First-principles data

We ran DFT (PBEsol) on Sn3Pb3Se5Te in P3m1 and found that its formation enthalpy is -0.46 eV/atom.
We ran r²SCAN+D4 on Bi₃SbSTe₅ in R3m (remark: doubtful: it includes the strain energy of another functional's geometry) and found that its formation enthalpy is -0.25 eV/atom.
When PbSn₄HgSe₆ in P2/m is calculated with DFT (PBEsol), the formation enthalpy is -0.39 eV/atom.
We ran DFT (PBEsol) on SrCaSnGeSe₄ in P-1 (remark: doubtful: it relaxed to a cell whose proportions differ from the given one's by over 8%) and found that its formation enthalpy is -1.13 eV/atom.